Computed values

Co on the La site in hexagonal La2O3 (charge +3, spin 5/2, about Cs symmetry, nucleus: Co with 4 O at 1.79 to 1.83 Å, part of the defect and with the most spin) was studied in HSE06 (remark: transition-metal guests' couplings missed their lab check; a lower, rearranged state exists; the orbital term is left out, and may be large), where its ⁵⁹Co principal hyperfine coupling constant (smallest in magnitude) equals -149 MHz, its ⁵⁹Co HFC principal value A_ii of intermediate magnitude equals -150 MHz, its cobalt-59 hyperfine interaction tensor eigenvalue of greatest magnitude equals -155 MHz and its ⁵⁹Co isotropic HFC constant (core-electron contribution) equals -162 MHz.